We ran r2SCAN+rVV10 on alpha-CaF2 and found that its formation energy is -4.30 eV per atom. In the lab, it shows a formation enthalpy of -1219.6 kJ/mol (fluorite, 298.15 K).
When Al16RuLa47 (space group I4/mmm, tetragonal) is calculated with DFT-PBEsol, the formation energy is -0.19 eV per atom.
When PbOs4Sb12 (space group Im-3, cubic) is calculated with DFT-r2SCAN, the formation energy is 0.00 eV per atom.
We ran DFT-HSE06 on RbSr3Cu11AuO16 (space group Cm) and found that its formation energy is -1.08 eV per atom.